{"compound": "(110)-oriented BaPdS₂ surface", "space_group": "Cmcm", "system": "11.3 Å thick film", "method": "mTASK", "calculated band gap [eV]": 0.9}